## Si (elemental silicon), N in an interstitial position (N_i), charge 0, spin 1/2, about Cs symmetry, nucleus: Si with 4 Si at 2.33 to 2.36 Å, 3.72 Å from the atom with the most spin, mean of 2 alike
PBEsol on HSE06 geometries results
net spin on the atom (in its Voronoi cell): 0.029 electrons